First-principles data

formula	system	functional	remark	barrier to passage of the molecule through the surface layer, measured from the gas phase [eV]
AlH3(N(CH3)3) adsorbed on Ru(0001) precovered with 3.1 Me-amd per nm²	1.59 nm² cell, Me-amd: N,N'-dimethylacetamidinate	r²SCAN+rVV10//rev-vdW-DF2	a rough estimate, and no saddle	-0.03
MoO2Cl2 on Cl/Mo(321) at an Cl precoverage of 7.2 atoms/nm²	surface cell area 1.11 nm²	rev-vdW-DF2	a rough estimate, and no saddle	0.11
Al(N(CH3)2)3 adsorbed on Al-terminated RuAl(100) precovered with 1.9 (EtCp) per nm²	surface cell area 1.61 nm²	rev-vdW-DF2	the layer has a lower arrangement that the search missed; the search may have missed a lower arrangement of the layer; a rough estimate, and no saddle	0.28
AlH(CH3)2 adsorbed on Al-terminated γ-TiAl(110) precovered with 7.3 Br per nm²	1.37 nm² cell	r²SCAN+rVV10//rev-vdW-DF2	the layer has a lower arrangement that the search missed; may include a further rebuilding of the surface; the slab's lower magnetic state isn't used; a rough estimate, and no saddle	0.15